Simulation summary

silver copper gallium fluoride (AgCuGaF6) (space group C2/c) by r²SCAN+U -> mean Bader charge on silver atoms 0.85 e, mean Bader charge on copper atoms 1.45 e, mean Bader charge on gallium atoms 2.19 e, mean Bader charge on fluorine atoms -0.75 e
Co4NiPt5 intermetallic (space group P4/mmm) by DFT (r2SCAN) -> volume scaling exponent of the magnetic moment 0.46, bulk modulus under hydrostatic loading 229 GPa
potassium cerium magnesium sulfide (K2CeMgS4) (space group P2/m) by r²SCAN+rVV10 -> energy offset between the first and second valence bands 0.05 eV
gallium uranium bromide (GaUBr5) (space group C2/c) by r²SCAN+U shifted to the HSE06 gap -> RI at 589 nm (10° from the c axis) 1.93, refractive index for 589 nm light polarised parallel to the b-axis 2.04, refractive index (589 nm, nearly ⊥ bc plane) 2.10
lithium protactinium oxide (Li5PaO5) (space group C2/m) by DFT (r2SCAN) -> formation energy -2.63 eV atom⁻¹
strontium zinc antimonide (SrZnSb) (space group C2/m) by r²SCAN+rVV10 -> calculated band-gap energy 0.54 eV
C14H18N4O2S2Si (space group C2) by r²SCAN+rVV10 -> hole band mass in a direction inclined at 2° to [001] 1.6 m_0, hole effective mass at 2° from the normal to the bc plane 17 m_0, hole mass along the b-axis 27 m_0
HfZrCS (space group P-3m1) by DFT (r2SCAN) -> Hf 5d electron count per atom (filled states) 2.9, Zr 4d electron count per atom (filled states) 2.9, occupied Zr 4d band centre relative to EF -3.70 eV, C 2p electron count per atom (filled states) 3.3, occupied C 2p band centre relative to EF -3.84 eV, S 3p electron count per atom (filled states) 4.6
calcium manganese carbide (CaMnC) (space group P4/nmm) by r²SCAN+rVV10 -> real relative permittivity (n² − k²) at 633 nm -3.9, imaginary relative permittivity (2nk) at 633 nm 10
C7H10AgN3O3 (space group P-1) by r²SCAN+rVV10 -> main component Vzz of the EFG tensor at Ag -20.4 ×10²¹ V/m², ηQ(Ag) 0.12
Zr4C3 (space group C2/m) by DFT (r2SCAN) (remark: metallic, and in good metals electrons carry most of the heat) -> electronic thermal conductivity κe at room temperature estimated using the Wiedemann-Franz law 24 W/m·K, Pugh's ductility index (B/G) 1.59, longitudinal wave speed cL 7.21 km s⁻¹, transverse speed of sound 4.22 km s⁻¹, Debye sound velocity vD 4.68 km s⁻¹, Debye temperature θD 566 K, minimal lattice thermal conductivity (k_min) 1.4 W/m·K
Sc5HfZn6 intermetallic (space group Cmmm) by DFT (r2SCAN) -> partial DOS of Sc 3d states at EF per eV and Sc atom 1.08, partial DOS of Hf 5d states at EF per eV and Hf atom 1.15, partial DOS of Zn 3d states at EF per eV and Zn atom 0.019